* orthorhombic Sc2ZrN3 (Immm): r2SCAN meta-GGA electrons per atom (filled shells, Sc 3d) 1.5, band centre from the Fermi level (filled shells, Sc 3d) -4.01 eV, electrons per atom (filled shells, Zr 4d) 2.3, band centre from the Fermi level (filled shells, Zr 4d) -4.47 eV, electrons per atom (filled shells, N 2p) 4.2, band centre from the Fermi level (filled shells, N 2p) -4.44 eV
* monoclinic C16H14Cl2N2O2 (P2_1/c): r²SCAN+rVV10 electrons per atom (filled shells, N 2p) 3.7, band centre from the valence band top (filled shells, N 2p) -5.73 eV, electrons per atom (filled shells, Cl 3p) 5.1, band centre from the valence band top (filled shells, Cl 3p) -3.20 eV
* tetragonal Pt12In3Sn (P4/mmm): r2SCAN meta-GGA electrons per atom (filled shells, Sn 5s) 1.4, band centre from the Fermi level (filled shells, Sn 5s) -7.88 eV, electrons per atom (filled shells, Sn 5p) 2.5, band centre from the Fermi level (filled shells, Sn 5p) -5.20 eV
* orthorhombic Ba8PdAu2N (Cmmm): r2SCAN meta-GGA electrons per atom (filled shells, N 2p) 4.8, band centre from the Fermi level (filled shells, N 2p) -1.96 eV
* CaRuSb (P4/nmm): r2SCAN meta-GGA electrons per atom (filled shells, Ru 4d) 7.8, band centre from the Fermi level (filled shells, Ru 4d) -2.22 eV, electrons per atom (filled shells, Sb 5s) 1.6, band centre from the Fermi level (filled shells, Sb 5s) -10.27 eV, electrons per atom (filled shells, Sb 5p) 3.9, band centre from the Fermi level (filled shells, Sb 5p) -3.73 eV
* Fe4Ni15Sb (P4/mmm): r2SCAN meta-GGA electrons per atom (filled shells, Sb 5p) 3.6, band centre from the Fermi level (filled shells, Sb 5p) -5.50 eV
* tetragonal La4Co2Pd (I-42d): r2SCAN meta-GGA electrons per atom (filled shells, Pd 4d) 9.2, band centre from the Fermi level (filled shells, Pd 4d) -3.53 eV
* cubic Y3Au3Bi4 (I-43d): r²SCAN+rVV10 electrons per atom (filled shells, Y 4d) 2.0, band centre from the valence band top (filled shells, Y 4d) -2.37 eV, electrons per atom (filled shells, Au 5d) 9.6, band centre from the valence band top (filled shells, Au 5d) -5.08 eV, electrons per atom (filled shells, Bi 6s) 1.7, band centre from the valence band top (filled shells, Bi 6s) -10.92 eV